Dy3CdO2(BH4)2Br4F [P3], (0001) surface, against: GaAs
functional: r2SCAN+rVV10
remark: 4f levels left out
ionisation potential from a semi-local functional: 7.51 eV
electron affinity (semilocal DFT): 3.48 eV

trirutile Al2TeO6
functional: HSE06
calculated bandgap: 4.24 eV

CoTi2 [Fd-3m, no. 227]
functional: PBEsol
total magnetic moment per atom: 0.00 μ_B/atom

CdZn3In2Al2As4S4 [Cmm2]
functional: r2SCAN
mass density: 4.57 g/cc
formation energy ΔEcp relative to the most competing phases: 44 meV/atom
atomisation energy per atom: 3.24 eV/atom

Cd2SiO4 [Fd-3m]
functional: r2SCAN+rVV10
mean atomic volume: 11.6 Å3/atom

LiSi2N3 [Cmc21, no. 36]
functional: a calculation of effective masses (r2SCAN on HSE06's structure, without spin-orbit coupling)
electron density-of-states effective mass: 0.99 m_0
DOS effective mass md* for holes: 5.82 m_0
mean hole effective mass mh*: 1.97 m_0
smallest splitting between the lowest and next conduction bands near the conduction band minimum: 0.12 eV
m*e along the lightest axis: 0.42 m_0
maximum directional electron effective mass: 1.70 m_0

Zn3TeI4 [I-4m2]
functional: HSE06
calculated bandgap: 3.03 eV

C49 TiSi2 [Cmcm], (111) surface
functional: PBEsol
surface energy σ: 1.85 J/m2

InMn3B [Pm-3m, no. 221]
functional: r2SCAN
mean atomic volume: 14.3 Å3/atom

LaSiO3F [P-62c, no. 190]
functional: HSE06
calculated min. direct gap: 7.21 eV

Sm2Nd4O9 [C2/m, no. 12]
functional: HSE06
remark: 4f levels left out
calculated bandgap: 5.10 eV

NiCo3Mn2(1 1 0) [Cmmm, no. 65]
functional: r2SCAN
vacuum work function: 4.04 eV

CrTm2O6 [C2/c, no. 15]
functional: HSE06
remark: 4f levels left out
calculated min. direct gap: 3.05 eV

HgBiO2Cl [C2/m, no. 12]
functional: HSE06
calculated min. direct gap: 3.41 eV

Ti3BaO7 [P21/m, no. 11], interstitial hydrogen (H_i)
functional: derived from HSE06, and from the study of a defect (r2SCAN, against HSE06's band edges, with one trapped carrier's self-interaction removed), and from the study of a defect (r2SCAN, against HSE06's band edges)
formation energy of H⁺ with the Fermi level at the H donor level: 1.37 eV

Hf3N4 [C2/m, no. 12]
functional: a search for other structures (r2SCAN, from learned potentials' guesses)
energy above this phase of the most stable alternative polymorph from a structure search: 1 meV/atom

SnBeMg11Si11As24(0 0 1) [P1, no. 1]
functional: r2SCAN
surface energy σ: 0.82 J/m2

ordered Hg0.25Zn0.75Te [Pmc21, no. 26]
functional: r2SCAN+rVV10
total magnetic moment per atom: 0.00 μ_B/atom

V2OF8 [P-1, no. 2]
functional: r2SCAN+U+rVV10
mean atomic volume: 12.3 Å3/atom

CsCl-type LaAs(1 1 1)
functional: r2SCAN+rVV10
remark: perhaps lowered by a distortion
surface energy σ: 0.82 J/m2

Sc3N2H2 [R-3m]
functional: r2SCAN
mass density: 3.82 g/cc
formation energy ΔEcp relative to the most competing phases: 3 meV/atom
atomisation energy per atom: 5.32 eV/atom
DOS at the Fermi level: 0.23 per eV per atom

Sn7Hf5O24 [Pmmm, no. 47]
functional: r2SCAN+rVV10
mean atomic volume: 12.2 Å3/atom

SnNbCo2 [Fm-3m, no. 225], elements: metals
functional: r2SCAN
minimum site-exchange energy of two unlike atoms: 0.79 eV

CsAlW2O8 [P-3m1]
functional: r2SCAN
bulk modulus B0: 36 GPa